Calculated properties

Crystal  Space group  System  Method  Remark  Result
(102) Pt2TiMg surface  P4/mmm  -  RPBE  -  adsorption energy of C by RPBE 2.26 eV
(10-12) FeTcSi surface  P3m1  slab: large  RPBE  -  adsorption energy of C by RPBE 1.32 eV; adsorption energy of O by RPBE -0.75 eV; adsorption energy of C less that of O by RPBE 2.072 eV
(010) wurtzstannite copper cadmium germanium sulfide surface  -  -  RPBE  -  adsorption energy of C by RPBE 4.27 eV
Cr3Al  P4/mmm  (001) surface  RPBE  -  adsorption energy of C by RPBE 0.59 eV; adsorption energy of O by RPBE -1.40 eV; adsorption energy of C less that of O by RPBE 1.99 eV
(001) Ga5Co4Mn surface  P4/mmm  -  RPBE  relaxed again to a c axis 7% longer than its try's  adsorption energy of C by RPBE 1.40 eV
(010) Ga2Fe5Si surface  C2/m  slab: large  RPBE  relaxed again into space group R-3m  adsorption energy of C by RPBE 1.84 eV; adsorption energy of O by RPBE -0.44 eV; adsorption energy of C less that of O by RPBE 2.29 eV
(112) AlZn2CaSi surface  Imm2  -  RPBE  -  adsorption energy of C by RPBE 3.09 eV
(001) PdTh2 surface  I4/mcm  -  RPBE  -  adsorption energy of C by RPBE 1.18 eV
(101) IrScSb surface  Pnma  slab: large  RPBE  -  adsorption energy of C by RPBE 1.07 eV; adsorption energy of O by RPBE -0.98 eV; adsorption energy of C less that of O by RPBE 2.051 eV
(110) WSi surface  P4/nmm  -  RPBE  -  adsorption energy of C by RPBE 1.48 eV; adsorption energy of O by RPBE -0.72 eV; adsorption energy of C less that of O by RPBE 2.20 eV
Sr2PdIn3  Cm  (20-1) surface  RPBE  -  adsorption energy of C by RPBE 3.74 eV
(310) Zn5Fe2 surface  P4/mbm  -  RPBE  -  adsorption energy of C by RPBE 2.16 eV
(001) Ni2Tb3B2N3 surface  I4/mmm  -  RPBE  -  adsorption energy of C by RPBE 3.00 eV
(10-1) AlRb6Sb3 surface  P2_1/m  -  RPBE  relaxed again to an a axis 7% longer than its try's  adsorption energy of C by RPBE 4.22 eV
(31-1) Zn2Zr4O surface  C2/m  -  RPBE  -  adsorption energy of C by RPBE 0.59 eV
(0001) BiCu4P10 surface  R3m  -  RPBE  -  adsorption energy of C by RPBE 4.24 eV
(001) Ga5CuTe8 surface  P-42m  -  RPBE  relaxed again to a volume 8% larger than its try's  adsorption energy of C by RPBE 4.94 eV
(100) AlIn3As4 surface  P-43m  -  RPBE  relaxed again to a volume 8% larger than its try's  adsorption energy of C by RPBE 4.05 eV
Sc6O5  C2/m  -  RPBE  -  adsorption energy of C by RPBE -0.62 eV
(110) Ga2InAg3Se6 surface  I-4  -  RPBE  relaxed again to a volume 10% larger than its try's  adsorption energy of C by RPBE 4.76 eV
Sc2Hf3N4  C2/m  (010) surface  RPBE  -  adsorption energy of C by RPBE -0.36 eV; adsorption energy of O by RPBE -2.67 eV; adsorption energy of C less that of O by RPBE 2.30 eV
(001) PdNb2 surface  Fmmm  -  RPBE  -  adsorption energy of C by RPBE 0.578 eV; adsorption energy of CH3 by RPBE 0.31 eV; adsorption energy of C less that of CH3 by RPBE 0.26 eV
(201) Ta3B2 surface  P4/mbm  -  RPBE  -  adsorption energy of C by RPBE 1.27 eV